First-principles data

Compound  Space group  Case  Theory  Remark  Result
MgCu₂GeTe₄  I4̄2m  -  r2SCAN  -  wavenumber of the lowest-lying optical phonon at the Brillouin zone centre (negative if imaginary) 49.74 cm-1
WTiPd₄  P4/mmm  -  r2SCAN  -  ab-plane electron-phonon resistivity at 300 K 17.90 uOhm cm; c-axis electron-phonon resistivity at 300 K 49.62 uOhm cm; dimensionless electron–phonon coupling λel-ph 0.578; electron mean free path at 300 K 5.652 nm
LaPtSb  P63/mmc  -  r2SCAN  -  volume per atom 25.6 A^3/atom
LuScB₂O₆  R3̄  -  r²SCAN+D3(BJ)-ATM  doubtful: it includes the strain energy of another functional's geometry  formation energy -3.33 eV/atom
Ag3AlGa2O6  C2/m  -  HSE06  -  calculated band gap Eg 1.76 eV
ordered In₀.₂₅Al₀.₇₅P₀.₅Sb₀.₅  Cm  at the lattice parameters of GaAl₃P₂Sb₂  HSE06  -  calculated band gap Eg 1.46 eV
spinel magnesium indate  -  -  sX-LDA  -  calculated band gap Eg 3.29 eV
Zr₂BiSb  R3m  -2.25% [0001] uniaxial strain, lateral dimensions fixed  r2SCAN  -  wavenumber of the lowest-lying optical phonon at the Brillouin zone centre (negative if imaginary) 110.4 cm-1